First-principles data

| compound | space group | functional | result |
|---|---|---|---|
| tetragonal Ca₂ZrIr₄Ge₃ | #115 | DFT-r2SCAN | Zr 4d PDOS per atom integrated over occupied states 3.0; normalized first moment of the occupied Zr 4d projected density of states about E_F -3.06 eV; Ir 5d PDOS per atom integrated over occupied states 8.2; normalized first moment of the occupied Ir 5d projected density of states about E_F -3.01 eV; Ge 4s PDOS per atom integrated over occupied states 1.5; normalized first moment of the occupied Ge 4s projected density of states about E_F -9.64 eV |
| orthorhombic LiHgSeI | #51 | r2SCAN+rVV10 | Hg 5d PDOS per atom integrated over occupied states 9.9; mercury 5d band centre (filled states only, valence band top at zero) -5.92 eV; Se 4p PDOS per atom integrated over occupied states 4.9; selenium 4p band centre (filled states only, valence band top at zero) -1.69 eV; I 5p PDOS per atom integrated over occupied states 5.7; iodine 5p band centre (filled states only, valence band top at zero) -0.99 eV |